First-principles data

We ran r2SCAN on Hf2NiIr3Si4 (space group P-4m2) and found that its worst-axis ρ0λ is 20.1 ×10⁻¹⁶ Ω m².